Computed values

At the r2SCAN meta-GGA level, Mg$_{2}$ZnSe$_{2}$S in No. 36 shows a lattice thermal conductivity in its best direction at 300 K by the Boltzmann equation in r2SCAN of 11.17 W/(m K).

According to r2SCAN+rVV10, BiSbTe$_{3}$ in No. 160 has a lattice thermal conductivity in its best direction at 300 K by the Boltzmann equation in r2SCAN of 1.85 W/(m K).

According to r2SCAN meta-GGA, byströmite (MgSb$_{2}$O$_{6}$) (temperature: 300) has a lattice thermal conductivity in its best direction at 300 K by the Boltzmann equation in r2SCAN of 32.96 W/(m K), a mean lattice thermal conductivity with one isotope of each element at 300 K by the Boltzmann equation in r2SCAN of 29.85 W/(m K), a share of the heat-carrying phonons' scattering that is by four-phonon collisions at 300 K by the Boltzmann equation in r2SCAN of 2.6 %, a free path beyond which half of the heat is carried at 300 K by the Boltzmann equation in r2SCAN of 111.3 nm, a lattice thermal conductivity along a at 300 K by the Boltzmann equation in r2SCAN of 27.62 W/(m K) and a lattice thermal conductivity along b at 300 K by the Boltzmann equation in r2SCAN of 27.62 W/(m K).

According to r2SCAN+rVV10, ordered GeTe$_{0.75}$Se$_{0.25}$ in No. 186 has a lattice thermal conductivity in its best direction at 300 K by the Boltzmann equation in r2SCAN of 4.62 W/(m K).

According to r2SCAN meta-GGA, MgCo2O4 in Fd-3m (temperature: 300, grain: 1000) has a lattice thermal conductivity in its best direction at 300 K by the Boltzmann equation in r2SCAN of 64.24 W/(m K), a mean lattice thermal conductivity with one isotope of each element at 300 K by the Boltzmann equation in r2SCAN of 65.01 W/(m K), a share of the heat-carrying phonons' scattering that is by four-phonon collisions at 300 K by the Boltzmann equation in r2SCAN of 2.0 %, a free path beyond which half of the heat is carried at 300 K by the Boltzmann equation in r2SCAN of 197.4 nm, a lattice thermal conductivity along a at 300 K by the Boltzmann equation in r2SCAN of 64.24 W/(m K) and a lattice thermal conductivity along b at 300 K by the Boltzmann equation in r2SCAN of 64.24 W/(m K).

At the r2SCAN meta-GGA level, CoBO$_{3}$ in No. 167 (temperature: 300) shows a lattice thermal conductivity in its best direction at 300 K by the Boltzmann equation in r2SCAN of 70.56 W/(m K), a mean lattice thermal conductivity with one isotope of each element at 300 K by the Boltzmann equation in r2SCAN of 69.15 W/(m K), a share of the heat-carrying phonons' scattering that is by four-phonon collisions at 300 K by the Boltzmann equation in r2SCAN of 2.0 %, a free path beyond which half of the heat is carried at 300 K by the Boltzmann equation in r2SCAN of 127.9 nm, a lattice thermal conductivity along a at 300 K by the Boltzmann equation in r2SCAN of 70.56 W/(m K) and a lattice thermal conductivity along b at 300 K by the Boltzmann equation in r2SCAN of 70.56 W/(m K).

At the r2SCAN meta-GGA level, ScGaO3 in C2/m (temperature: 300, grain: 20) shows a lattice thermal conductivity in its best direction at 300 K by the Boltzmann equation in r2SCAN of 32.15 W/(m K), a mean lattice thermal conductivity with one isotope of each element at 300 K by the Boltzmann equation in r2SCAN of 22.21 W/(m K), a share of the heat-carrying phonons' scattering that is by four-phonon collisions at 300 K by the Boltzmann equation in r2SCAN of 4.0 %, a free path beyond which half of the heat is carried at 300 K by the Boltzmann equation in r2SCAN of 61.3 nm, a lattice thermal conductivity along a at 300 K by the Boltzmann equation in r2SCAN of 15.38 W/(m K) and a lattice thermal conductivity along b at 300 K by the Boltzmann equation in r2SCAN of 32.15 W/(m K).

According to r2SCAN+rVV10, BHS in P63mc (temperature: 300, grain: 20) has a lattice thermal conductivity in its best direction at 300 K by the Boltzmann equation in r2SCAN of 99.33 W/(m K), a mean lattice thermal conductivity with one isotope of each element at 300 K by the Boltzmann equation in r2SCAN of 73.03 W/(m K), a share of the heat-carrying phonons' scattering that is by four-phonon collisions at 300 K by the Boltzmann equation in r2SCAN of 9.7 %, a free path beyond which half of the heat is carried at 300 K by the Boltzmann equation in r2SCAN of 96.5 nm, a lattice thermal conductivity along a at 300 K by the Boltzmann equation in r2SCAN of 99.33 W/(m K) and a lattice thermal conductivity along b at 300 K by the Boltzmann equation in r2SCAN of 99.33 W/(m K).